DFT results

Bi3InAg2 (Amm2) | r2SCAN meta-GGA | distance from bismuth to the furthest atom in its first coordination sphere 3.585 Å
VMnSe3 (P21/m), (001) in-plane biaxial strain of +0.75% | r2SCAN+rVV10 | unit-cell parameter a 6.794 Å | length of lattice vector b 3.516 Å | lattice parameter c 9.069 Å | volumetric mass density 5.549 g cm⁻³ | mean nearest-neighbor separation 2.484 Å | minimum distance from Mn to its nearest neighbors 2.466 Å